Calculated properties

| formula | space group | system | theory | remark | result |
|---|---|---|---|---|---|
| otherwise H-covered Si(111) | - | reaction I* + H* → HI(g) (recombinative desorption) at two neighbouring top atoms (Si-I and Si-H), 1.15 nm² cell | r2SCAN+rVV10 | this method missed its lab check on barriers; no saddle was found | ΔE‡ 3.32 eV |
| amorphous InGaZnO4 (cooled at 270 K/ps) | - | Ga atom (bonded to 4 O; 3.66 Å from the defect) at an O vacancy holding one H (charge +1; as H on metal; the missing O was bonded to 2 In, 1 Ga and 1 Zn; nearest metals Ga at 1.8 Å, Zn at 2.2 Å, In at 2.6 Å, In at 2.8 Å and Ga at 3.3 Å) | HSE06 on r2SCAN geometries | such values missed their lab check; a learned potential made the glass; the sign means little, as η is near 1 | quadrupole interaction constant C_Q of the ⁷¹Ga nucleus -13.6 MHz |
| reaction CuHCl(g) + e⁻ → CuCl⁺(g) + H⁻(g) + e⁻ | - | - | CCSD(T)//ωB97X-D3(BJ) | not checked against measurements | Eth (thermochemical, 0 K) 10.80 eV |
| C–H bond scission in C5H6* to give C5H5* and H* on Ru(0001) | - | - | RPBE//rev-vdW-DF2 | - | activation energy (Ea) relative to the adsorbed reactant state 0.34 eV; apparent activation barrier, referenced to the gas-phase reactant -0.53 eV |
| alpha-Al2O3 | R-3c | vacancy–germanium complex (v_O–Ge_Al), charge -2, spin 1/2, about C1 symmetry, nucleus: O with 3 Al at 1.76 to 1.83 Å, 2.64 Å from the atom with the most spin | PBEsol on HSE06 geometries | - | isotropic part of the ¹⁷O hyperfine tensor -49.8 MHz; ¹⁷O anisotropic hfi parameter (A∥ − a)/2 -8.12 MHz; CQ(¹⁷O) 2.49 MHz; net unpaired spin inside the atomic Voronoi polyhedron 0.065 electrons |
| In-Ga-Zn oxide (amorphous, 10:1:1 metal atomic ratio) | - | O atom (bonded to 4 In; 2.26 Å from the defect) at an O vacancy holding two H (charge +2; as one H on metal and a hydroxyl; the missing O was bonded to 4 In; nearest metals In at 2.1 Å, In at 2.2 Å, In at 2.3 Å, In at 2.3 Å and In at 3.4 Å) | HSE06 on r2SCAN geometries | such values missed their lab check; a learned potential made the glass | oxygen-17 quadrupolar coupling C_Q 2.76 MHz |
| TiN(111) + 1 ML O (next-layer N sites) + 1/3 ML H (on O) | - | reaction O-H* + HfCl4 → O-HfCl3* + HCl, 0.93 nm² cell | r2SCAN+rVV10 | this method missed its lab check on barriers; a higher saddle may lie on the way; other bonds change too | transition-state energy relative to the separated reactants -1.09 eV |
| isolated system of one neutral helium atom and one neutral krypton atom | - | lowest electronic state found, spin-unrestricted | scalar-relativistic r2SCAN | - | ⟨S**2⟩ at r = 2.2 Å 0.00; ⟨S**2⟩ at r = 2.4 Å 0.00; ⟨S**2⟩ at r = 2.6 Å 0.00; ⟨S**2⟩ at r = 2.8 Å 0.00; ⟨S**2⟩ at r = 3 Å 0.00 |
| wurtzite GaN alloyed with Sc at 12.5% of the cation sites | - | stress-free, one quasi-random Ga42Sc6N48 cell, single domain | DFT (r2SCAN) | not checked against measurements | stress-form piezoelectric constant (e33) 1.01 C/m²; stress-form piezoelectric constant (e31) -0.45 C/m²; stress-form piezoelectric constant (e15) -0.27 C/m²; e31,eff of a substrate-clamped thin film -0.78 C/m² |
| InP (F-43m) with C on 3.7% of the P sites (7.3×10²⁰ cm⁻³) | - | periodic array of neutral dopants, at the undoped r2SCAN+rVV10 lattice, no spin-orbit coupling | HSE06 on r2SCAN geometries | not checked against measurements | doped-to-undoped band velocity ratio at the Fermi surface, corrected for supercell band folding 0.99; unfolded-band spectral weight at kF 98 %; C-projected weight of the band at EF 3.1 %; pre-doping band weight on the replaced atom at EF 2.7 % |
| N DB with three Ga back bonds near the Al2O3/(0001) GaN interface | - | 1.1 Å into the GaN from interface 2, the N face, (000-1), of GaN against Al2O3, total charge +1, reaction: among the atoms of N-H + H on an anion, a step that breaks N-H, Al-O, Al-O, Al-O and O-H and forms N-H, Al-O, O-Al, Al-O and O-H | DFT (r2SCAN) | one path at one site in one model; a more direct path may be much lower; not checked against measurements | ETS relative to isolated DB⁰ + H2(g) + h⁺ at the GaN VBM -1.84 eV |
| slab model of the monoclinic ZrO2 (-111) surface (P21/c, free-standing, 5 cation layers) | - | with 5 H2O taken up on each face per 44 Å² cell | r2SCAN+rVV10 | not checked against measurements | energy with respect to the bulk monoclinic (P21/c) phase and isolated H2O at 0 K -193.1 meV per cation |
| gaseous Fe(CO)3(PH3)⁻ | - | doublet, anion of: tricarbonyl(phosphine)iron | ωB97X-D3(BJ) | - | Hirshfeld charge of the iron atom -0.22 e; lowest net charge of one carbonyl ligand from Hirshfeld population analysis -0.27 e; maximum Hirshfeld partial charge among the CO ligands -0.23 e; Hirshfeld fragment charge q(phosphine) -0.02 e; integrated spin density on the Fe atom (Hirshfeld partitioning) 0.87; lowest integrated Hirshfeld spin density on a single carbonyl ligand -0.02 |
| amorphous SiO2 with 4.1 OH per nm² | - | tricarbonyl(2,3-dimethylbutadiene)ruthenium adsorbed on a full inhibitor layer of trimethoxy(propyl)silane (bound by Si(nPr)(OMe)3 + H* → SiC5H13O2* + CH4O; 2.8 per nm²), 1.45 nm² cell | transition-state theory on ωB97M-V//r2SCAN+rVV10 | not checked against measurements; one patch of a glass that a learned potential made; the slab has a lower form; with estimated vibrations | log10[k_des,mol (s⁻¹)] at 150 °C 11.8 |
| SiH2N(CH3)2 adspecies on the Si termination of tetragonal MoSi2(112) | - | - | rev-vdW-DF2 | - | Bader charge on the adsorbate (net) -0.34 e; ΔΦ upon adsorption (1 adsorbate per 1.24 nm²) -0.70 eV; largest harmonic frequency of the adsorbed species 3032 cm⁻¹ |
| dissociation of adsorbed MoOI into adsorbed MoO and I on Mo(110) | - | - | harmonic transition-state theory on RPBE//rev-vdW-DF2 | - | log10 k_fwd (s⁻¹) at 200 °C 9.4; log10 k_fwd (s⁻¹) at 300 °C 10.0; log10 k_fwd (s⁻¹) at 400 °C 10.3; log10 kb (s⁻¹ per site, unit coverages) at 300 °C 11.8 |